Simulation summary

1. calcite-type BO3Sc, +3.6% biaxial strain in the (0001) plane: DFT (LDA) energy relative to the unstrained cell 27.83 meV/atom, mean in-plane stress, positive in tension 12.62 GPa
2. AlCuO6Ti2 (No. 146), -3% uniaxial strain along [1-100]: DFT-r2SCAN energy relative to the unstrained cell 7.122 meV/atom, uniaxial stress, positive in tension -7.799 GPa
3. Rh2Si2Th (No. 139), +1.2% biaxial strain in the (100) plane: PET-OMat-S (machine-learned potential) energy relative to the unstrained cell 3.799 meV/atom, mean in-plane stress, positive in tension 2.886 GPa
4. InGaPSb (Pmm2), +2.4% biaxial strain in the (100) plane: SevenNet-l3i5+D3(BJ) (machine-learned potential) energy relative to the unstrained cell 8.658 meV/atom, mean in-plane stress, positive in tension 2.096 GPa